formula; symmetry; case; functional; result
Co2PdNiGe4; Pm; -; PET-OMat-S (machine-learned potential); volume 14.2 Å³ per atom
Co₂Ir; P3m1; +1% uniaxial strain along [1-100]; MACE-MPA-0 (machine-learned potential); "energy relative to the unstrained cell 1.514 meV/atom; uniaxial stress, positive in tension 3.880 GPa"
CuFeF4; Cmmm; -; rSCAN; largest spin moment on one atom 4.002 μB
Ti₃HfSi₄; Pmmm; +2% uniaxial strain along [010], other dimensions held; GGA-PBEsol; "density of states within about 0.2 eV of the Fermi level 0.578 states/eV per atom; energy relative to the unstrained cell 2.557 meV/atom; uniaxial stress, positive in tension 2.790 GPa"